First-principles data

Within r2SCAN+rVV10 shifted to the HSE06 gap, monoclinic Al<sub>2</sub>Ba<sub>3</sub>Te<sub>6</sub> (C2/c) is found to have a calculated onset above band gap of 0.41 eV, an onset of direct absorption at 10 per μm of 3.25 eV, a direct absorption at 589 nm of 0.00 per μm and an efficiency of an ideal solar cell 0.5 μm thick by direct absorption of 5.4 %.
Within r2SCAN+rVV10, tetragonal Bi<sub>3</sub>La<sub>4</sub>Ca<sub>2</sub>N<sub>2</sub> (I4/mmm) is found to have a plasma frequency of 1.84 eV, a rms Fermi velocity of 3.54 ×10⁵ m/s, a resistivity times mean free path of 55.6 ×10⁻¹⁶ Ω m², a lowest plasma frequency of 0.70 eV, a highest plasma frequency of 2.20 eV and a resistivity times mean free path along best axis of 38.8 ×10⁻¹⁶ Ω m².
tetragonal BeMgSi<sub>2</sub>As<sub>4</sub> (I-4) was studied in HSE06, where its calculated band gap equals 1.79 eV.
tetragonal RuNiYGe<sub>2</sub> (I-4m2) was studied in r2SCAN, where its electrons per atom (filled shells, Ge 4s) equals 1.3, its band centre from the Fermi level (filled shells, Ge 4s) equals -9.65 eV, its electrons per atom (filled shells, Ge 4p) equals 2.9 and its band centre from the Fermi level (filled shells, Ge 4p) equals -3.85 eV.
Within r2SCAN+U, CaCrP2O7 (P21/c) is found to have a nearest neighbours (P–O) of 1.50 Å, a nearest neighbours (Cr–O) of 2.06 Å and a nearest neighbours (Ca–O) of 2.30 Å.
Fr4ZrSe4 (I-42m) was studied in r2SCAN+rVV10, where its energy of formation equals -1.47 eV per atom.
Within r2SCAN+rVV10, K3TlS3 (C2/m) is found to have a hole mass (along [101]) of 1.9 m_e, a hole mass (along b) of 9.3 m_e and a hole mass (at 7° from [10−1]) of 15 m_e.
Sn-119 Moessbauer spectrometry of monoclinic Sn<sub>3</sub>AsSCl (P2<sub>1</sub>/m) was studied in r2SCAN+rVV10, where its mean isomer shift against CaSnO3 or SnO2 equals 3.28 mm/s.
Within r2SCAN, rhombohedral Zn<sub>2</sub>Ir<sub>7</sub>La<sub>3</sub> (R-3m) is found to have a volume of 18.2 Å³ per atom.
monoclinic AuLa<sub>3</sub>O<sub>6</sub> (P2/m) was studied in r2SCAN, where its bulk over shear modulus equals 2.73, its longitudinal sound speed equals 4.90 km/s, its transverse sound speed equals 2.43 km/s, its mean sound speed equals 2.73 km/s, its Debye temperature equals 325 K and its minimum lattice thermal conductivity equals 0.87 W/(m K).
Within r2SCAN+U, trigonal VZnCaF<sub>6</sub> (P-31c) is found to have a bulk over shear modulus of 2.75, a longitudinal sound speed of 5.68 km/s, a transverse sound speed of 2.81 km/s, a mean sound speed of 3.15 km/s, a Debye temperature of 397 K and a minimum lattice thermal conductivity of 1.1 W/(m K).
Within r2SCAN, Ba3Mg2Ag7 (R-3m) is found to have a colour CIELAB (L*) of 88, a colour CIELAB (a*) of -2, a colour CIELAB (b*) of 5 and a colour CIELAB (C*) of 5.